{"formula": "Ge2 S1 Se1", "case": "2D sheet, uniaxial ε = +1% along the shortest lattice translation", "xc": "HSE06", "electron affinity χ [eV]": 3.1}
{"formula": "Bi1 Sb5 Te9", "case": "2D sheet, +2% in-plane uniaxial strain perpendicular to the shortest lattice vector, other dimensions fixed", "xc": "HSE06@PBE", "electron affinity χ [eV]": 4.4}